Simulation summary

Q: What does harmonic transition-state theory on r2SCAN+rVV10//rev-vdW-DF2 give for the reaction CCHCHCHCCHCH2CO* → CH2CHCCHCHCHC* + CO* on Rh(111) (remark: the same calculation in rev-vdW-DF2 missed its lab check on barriers; the slab's lower magnetic state isn't used)?
A: The log10(k$_f$/s⁻¹) at 200 °C is 5.5, the log10(k$_f$/s⁻¹) at 300 °C is 6.9, the log10(k$_f$/s⁻¹) at 400 °C is 7.9 and the log10 of the reverse rate constant in s⁻¹ at 300 °C, per site at unit coverages is -2.3.

Q: What does r2SCAN give for an O atom (bonded to 1 Ga and 2 Zn; 3.72 Å from the defect) at interstitial H (charge +1; as a hydroxyl; nearest metals Ga at 2.4 Å, Ga at 2.6 Å, Zn at 2.7 Å, Zn at 2.9 Å and In at 3.2 Å) in a-InGaZnO$_4$ at a low density of 4.75 g/cm³ (remark: not checked against measurements; a learned potential made the glass; without the cell's charged background, about 0.2 eV higher per unit of positive charge; with the core hole its sign may differ)?
A: The ΔE$_B$(O 1s, initial state) with respect to the pristine-film O average is 0.13 eV and the change in the atom's initial-state O 1s binding energy on introducing the defect is 0.10 eV.